First-principles data

CoNiSi (cobalt nickel silicide) (Pnma), (100) surface, film 9.8 angstroms in thickness / PBEsol / mean distance to the nearest neighbour 2.282 Å / distance between the film's outermost nuclei 9.008 Å / shortest distance between two atoms 2.238 Å
Hf3 S2 Se4 Te2 Zr1, 2D form / r2SCAN / mean distance to the nearest neighbour 2.640 Å / height between the outermost atoms 3.372 Å / lattice constant a 7.608 Å / lattice constant b 13.16 Å / mean distance from Hf to its 6 nearest neighbours 2.692 Å / mean distance from Zr to its 6 nearest neighbours 2.725 Å
GaAlS3 (gallium aluminum sulfide) (C2/m), (100) surface, film 7.6 angstroms in thickness / PBE / mean distance to the nearest neighbour 2.319 Å / distance between the film's outermost nuclei 5.491 Å / shortest distance between two atoms 2.295 Å
Na5LiC6 (sodium lithium carbide) (Imm2), (010) surface, film 12.1 angstroms in thickness / r2SCAN / mean distance to the nearest neighbour 1.876 Å / distance between the film's outermost nuclei 10.05 Å / shortest distance between two atoms 1.250 Å
ilmenite-type ZnSnO3 (R-3), (0001) surface, 9.5 Å film / PBE / mean distance to the nearest neighbour 1.999 Å / distance between the film's outermost nuclei 7.431 Å / shortest distance between two atoms 1.912 Å
TiVO4 (titanium vanadium oxide) (Cmmm), (010) surface, film 6.5 angstroms in thickness / PBEsol / mean distance to the nearest neighbour 1.834 Å / distance between the film's outermost nuclei 5.848 Å / shortest distance between two atoms 1.765 Å
Pd (Fm-3m), (111) surface, 6.7 Å film / PBEsol / mean distance to the nearest neighbour 2.745 Å / distance between the film's outermost nuclei 4.486 Å / shortest distance between two atoms 2.745 Å
Cd5S2SeTe2 (R3m), (11-20) surface, 6.5 Å film / PBEsol / mean distance to the nearest neighbour 2.563 Å / distance between the film's outermost nuclei 5.079 Å / shortest distance between two atoms 2.457 Å
Ga2PSb (P3m1), (11-20) surface, 4.1 Å film / PBE / mean distance to the nearest neighbour 2.398 Å / distance between the film's outermost nuclei 2.991 Å / shortest distance between two atoms 2.318 Å
Co2NiSi6 (cobalt nickel silicide) (P-3m1), (11-20) surface, film 3.8 angstroms in thickness / PBE / mean distance to the nearest neighbour 2.298 Å / distance between the film's outermost nuclei 2.114 Å / shortest distance between two atoms 2.279 Å
TiO2-II (Pbcn), (010) surface, 11.2 Å film / r2SCAN / mean distance to the nearest neighbour 1.851 Å / distance between the film's outermost nuclei 9.830 Å / shortest distance between two atoms 1.804 Å
delta-gallium(II) selenide, 2D form, 2-layer stack / r2SCAN+D3(BJ) / mean distance to the nearest neighbour 2.443 Å / height between the outermost atoms 12.77 Å / mean spacing of the layers 8.023 Å
As1 Ga1 In2 P2 (Imm2), (010) surface, film 8.2 angstroms in thickness / PBEsol / mean distance to the nearest neighbour 2.468 Å / distance between the film's outermost nuclei 6.762 Å / shortest distance between two atoms 2.389 Å
hexagonal trisodium phosphide (P63/mmc), (0001) surface, film 13.2 angstroms in thickness / PBEsol / mean distance to the nearest neighbour 2.878 Å / distance between the film's outermost nuclei 11.61 Å / shortest distance between two atoms 2.844 Å
InGaO3 (indium gallium oxide) (R3c), (11-20) surface, film 10.5 angstroms in thickness / PBEsol / mean distance to the nearest neighbour 1.940 Å / distance between the film's outermost nuclei 9.715 Å / shortest distance between two atoms 1.832 Å
CoFe (Pm-3m), (110) surface, 6.0 Å film / PBEsol / mean distance to the nearest neighbour 2.386 Å / distance between the film's outermost nuclei 3.989 Å / shortest distance between two atoms 2.348 Å
InSbTe3 (R3m), sheet, 2 layers / PBE+D3(BJ) / mean distance to the nearest neighbour 2.972 Å / height between the outermost atoms 16.91 Å / mean spacing of the layers 9.803 Å
CdI2-type tin(IV) selenide, 2D form, 2-layer stack / PBE+D3(BJ) / mean distance to the nearest neighbour 2.730 Å / height between the outermost atoms 9.196 Å / mean spacing of the layers 6.001 Å
rhombohedral Sb (R-3m), (11-20) surface, 10.9 Å film / PBE / mean distance to the nearest neighbour 2.848 Å / distance between the film's outermost nuclei 8.425 Å / shortest distance between two atoms 2.753 Å
hexagonal close-packed metallic lead, (0001) surface, film 11.7 angstroms in thickness / PBEsol / mean distance to the nearest neighbour 3.385 Å / distance between the film's outermost nuclei 8.547 Å / shortest distance between two atoms 3.385 Å
HfZrO4 (P21/c), (010) surface, 7.3 Å film / PBEsol / mean distance to the nearest neighbour 2.003 Å / distance between the film's outermost nuclei 6.782 Å / shortest distance between two atoms 1.976 Å
Ni2TlS2 (I4/mmm), (101) surface, 10.7 Å film / r2SCAN / mean distance to the nearest neighbour 2.330 Å / distance between the film's outermost nuclei 9.892 Å / shortest distance between two atoms 2.095 Å
Bi3 Ge1 Sb1 Se8 Sn1, 2D form / PBEsol / mean distance to the nearest neighbour 2.790 Å / height between the outermost atoms 10.55 Å / lattice constant a 4.059 Å / lattice constant b 7.029 Å / mean distance from Bi to its 6 nearest neighbours 2.943 Å / mean distance from Sb to its 6 nearest neighbours 2.896 Å
Cl2 F2 Mn1 Zn1 (Cmmm), (100) surface, film 6.8 angstroms in thickness / PBEsol / mean distance to the nearest neighbour 2.121 Å / distance between the film's outermost nuclei 6.166 Å / shortest distance between two atoms 1.960 Å
YCuCoP2 (yttrium copper cobalt phosphide) (I-4m2), (100) surface, film 3.9 angstroms in thickness / PBE / mean distance to the nearest neighbour 2.306 Å / distance between the film's outermost nuclei 5.227 Å / shortest distance between two atoms 2.141 Å
tellurium-I, (0001) surface, film 11.9 angstroms in thickness / PBE / mean distance to the nearest neighbour 3.110 Å / distance between the film's outermost nuclei 9.413 Å / shortest distance between two atoms 3.109 Å
In2SeS (R3m), sheet, 4 layers / PBE+D3(BJ) / mean distance to the nearest neighbour 2.593 Å / height between the outermost atoms 29.81 Å / mean spacing of the layers 8.179 Å
Fe3Co (Cmmm), (010) surface, 4.0 Å film / PBEsol / mean distance to the nearest neighbour 2.359 Å / distance between the film's outermost nuclei 1.947 Å / shortest distance between two atoms 2.294 Å
YSc2InN4 (yttrium scandium indium nitride) (C2/m), (010) surface, film 6.6 angstroms in thickness / PBEsol / mean distance to the nearest neighbour 2.109 Å / distance between the film's outermost nuclei 5.156 Å / shortest distance between two atoms 2.060 Å
rutile magnesium difluoride, (001) surface, film 7.5 angstroms in thickness / r2SCAN / mean distance to the nearest neighbour 1.909 Å / distance between the film's outermost nuclei 6.133 Å / shortest distance between two atoms 1.870 Å
SrPd2As2 (strontium palladium arsenide) (P4/nmm), (100) surface, film 4.5 angstroms in thickness / PBE / mean distance to the nearest neighbour 2.621 Å / distance between the film's outermost nuclei 2.860 Å / shortest distance between two atoms 2.498 Å
HfO2, (001) film, about 8 Å thick, with V for the outermost Hf / PBEsol / mean distance to the nearest neighbour 1.900 Å / height between the outermost atoms 6.138 Å / distance from a replaced site to the nearest atom of the rest of the film 1.788 Å